PBEsol predicts that CaSc4Zn5 intermetallic [P4/mmm] has an electronic DOS in a window of about ±0.2 eV centered on the Fermi energy of 0.830 states/eV per atom, a modulus of rigidity (Hill average) of 42.87 GPa, an isotropic Young's modulus in the Voigt–Reuss–Hill (VRH) scheme of 107.1 GPa, a second-order elastic constant C11 of 103.9 GPa, a second-order elastic constant C12 of 53.42 GPa and a second-order elastic constant C13 of 54.77 GPa. r2SCAN+D3(BJ) gives selenium incorporated on the carbon sublattice (Se_C) in titanium aluminum carbide Ti3AlC [R-3m] (sublattice concentration 1/7) an energy of substitution of 3.27 eV. r2SCAN+rVV10 predicts that a (110) slab of palladium zinc oxide Pd3Zn2O8 [C2/m] (10.0 Å thin film) has a surface energy γ of 1.60 J/m^2. vdW-DF3-opt2 gives a nanosheet of Ti2PS2 [R-3m] (3 ML) an electronic DOS in a window of about ±0.2 eV centered on the Fermi energy of 0.466 states/eV per atom. r2SCAN predicts that the (110) surface of FeSi [Pm-3m] (17.4 Å film) has an average nearest-neighbor distance ⟨dNN⟩ of 2.326 angstrom, a slab thickness d between the centres of the outermost atoms of 15.55 angstrom and a minimum atomic pair distance r_min of 2.290 angstrom. r2SCAN predicts that C substituting for N (site 7 of 8) in Zn3Al2Si3N8 [Pm] (6.25% C) has an electronic DOS in a window of about ±0.4 eV centered on the Fermi energy of 0.077 states/eV per atom. r2SCAN+SOC predicts that a neutral vacant lanthanum site (Va_La) (site 3 of 4) in La9ScSn2 intermetallic [P4/mmm] (calculated in a cell of 24 atoms) has an electronic DOS in a window of about ±0.4 eV centered on the Fermi energy of 1.285 states/eV per atom. PET-MAD-S 1.6 (machine-learned potential) gives a (001) slab of Pd2AuCu2 intermetallic [C2/m] (4.3 Å thin film) a surface energy γ of 1.74 J/m^2.